First-principles data

A (100) slab of TiSi (~10 Å thick, outermost Si replaced by Cu) was studied in DFT (PBE), where its electronic DOS in a window of about ±0.2 eV centered on the Fermi energy equals 0.787 states/eV per atom, its spin polarisation near the Fermi level equals 23.27 % and its largest on-site spin moment equals 0.515 μB.